| compound | space group | method | remark | result |
|---|---|---|---|---|
| Mn2Ir4InAl | P4/mmm | DFT-HSE06 | - | calculated band-gap energy 0.00 eV |
| rhombohedral Pb3SnMgTe5 | R3m | DFT-r2SCAN | doubtful: it includes the strain energy of another functional's geometry | formation energy per atom -0.53 eV per atom |